First-principles data

| compound | space group | case | method | calculated electronic band gap [eV] |
|---|---|---|---|---|
| L10 MnPd | P4/mmm | +1% biaxial strain in the (001) plane | PBEsol+DMFT | 0.0 |